First-principles data

| Formula | Symmetry | Method | Remark | Energy of formation [eV per atom] |
|---|---|---|---|---|
| Cu2HgSiS2Se2 | Fmm2 | r²SCAN+SOC | doubtful: it includes the strain energy of another functional's geometry | -0.43 |